KCu2CrCl8 in P-1 / r2SCAN+U+rVV10 / density-of-states mass of conduction electrons 15 m₀ / effective conduction band density of states (300 K) 1.5e+21 cm⁻³ / E(next same-spin CB) − E(lowest CB) 0.02 eV / m_h* 4.5 m₀ / density-of-states mass m_d* for holes 7.1 m₀ / hole effective density of states (Nv) at 300 K 4.7e+20 cm⁻³
cubic Sr2OsH6 in Fm-3m / DFT-r2SCAN / density-of-states mass of conduction electrons 1.7 m₀ / effective conduction band density of states (300 K) 5.4e+19 cm⁻³ / energy of the next conduction band above the lowest one 1.01 eV / m_h* 16 m₀ / density-of-states mass m_d* for holes 30 m₀ / hole effective density of states (Nv) at 300 K 4.1e+21 cm⁻³
triclinic SrV(PO4)2 in P-1 / r2SCAN+U / density-of-states mass of conduction electrons 17 m₀ / effective conduction band density of states (300 K) 1.7e+21 cm⁻³ / E(next same-spin CB) − E(lowest CB) 0.00 eV / separation between E_c↑ and E_c↓ 0.78 eV / m_h* 7.3 m₀ / density-of-states mass m_d* for holes 4.2 m₀
2H-BaMnO3 in P63/mmc / r2SCAN+U / density-of-states mass of conduction electrons 1.6 m₀ / effective conduction band density of states (300 K) 5e+19 cm⁻³ / E(next same-spin CB) − E(lowest CB) 0.11 eV / m_h* 3.4 m₀ / density-of-states mass m_d* for holes 3.5 m₀ / hole effective density of states (Nv) at 300 K 1.6e+20 cm⁻³
monoclinic ZnGeAsP in Cc / DFT-r2SCAN / density-of-states mass of conduction electrons 0.41 m₀ / effective conduction band density of states (300 K) 6.5e+18 cm⁻³ / energy of the next conduction band above the lowest one 0.00 eV / m_h* 0.35 m₀ / density-of-states mass m_d* for holes 0.41 m₀ / hole effective density of states (Nv) at 300 K 6.5e+18 cm⁻³
triclinic MnO(SO4) in P-1 / r2SCAN+U / density-of-states mass of conduction electrons 4.3 m₀ / effective conduction band density of states (300 K) 2.2e+20 cm⁻³ / E(next same-spin CB) − E(lowest CB) 0.60 eV / m_h* 1.2 m₀ / density-of-states mass m_d* for holes 6.9 m₀ / hole effective density of states (Nv) at 300 K 4.6e+20 cm⁻³
trigonal HgSnTeO6 in P-31c / DFT-r2SCAN / density-of-states mass of conduction electrons 0.22 m₀ / effective conduction band density of states (300 K) 2.5e+18 cm⁻³ / energy of the next conduction band above the lowest one 2.34 eV / m_h* 1.4 m₀ / density-of-states mass m_d* for holes 7.6 m₀ / hole effective density of states (Nv) at 300 K 5.3e+20 cm⁻³
Li3BO3 in P21/c / DFT-r2SCAN / density-of-states mass of conduction electrons 0.73 m₀ / effective conduction band density of states (300 K) 1.6e+19 cm⁻³ / energy of the next conduction band above the lowest one 0.70 eV / m_h* 4.6 m₀ / density-of-states mass m_d* for holes 6.6 m₀ / hole effective density of states (Nv) at 300 K 4.2e+20 cm⁻³